DFT results

According to DFT (PBEsol), wurtzite BN, 180° domain wall, (112̄0) wall plane (armchair IDB, ε_11 = ε_22 = +4% (3 = polar axis)) (remark: not checked against measurements; the path didn't fully converge) has a Peierls barrier of the domain wall per unit area of 889.0 mJ/m².
According to HSE06 on r²SCAN+rVV10 geometries, the 180° domain wall on (010) in polar orthorhombic (Pca21) HfO2 (with the tetragonal pattern kept and the polar layers in register, strained across the polar axis by +3% along a and 0% along b) (remark: not checked against measurements; the step's two ends differ) has a DW motion barrier for a uniform one-step displacement of the whole wall, O confined to its cation tetrahedron of 78.7 mJ/m².